La<sub>2</sub>Pt<sub>2</sub>InGe<sub>2</sub>Sb (Immm, no. 71) was studied in r2SCAN, where its formation energy per atom equals -1.01 eV per atom. Within vdW-DF-cx, RhTeCl (P-3m1) is found to have a formation energy per atom of -0.55 eV per atom. Within r²SCAN+rVV10, perovskite KZnF<sub>3</sub> (Pm-3m, no. 221) is found to have a formation energy per atom of -2.88 eV per atom. Within r²SCAN+rVV10, ZrSiS4 (P-1) is found to have a formation energy per atom of -1.25 eV per atom. CuZnF<sub>3</sub> (R-3c, no. 167) was studied in r2SCAN, where its formation energy per atom equals -1.93 eV per atom. Within r²SCAN+rVV10, Pt23Ag8Ge5 (C2) is found to have a formation energy per atom of -0.18 eV per atom. BaCN2 (Pnnm) was studied in r²SCAN+rVV10, where its formation energy per atom equals -0.97 eV per atom. When BaCN2 (phase not stated) is measured, the formation enthalpy is -63.6 kcal/mol, or -0.689 eV/atom (298 K). Within r²SCAN+rVV10, ThNi (Pnma, no. 62) is found to have a formation energy per atom of -0.38 eV per atom.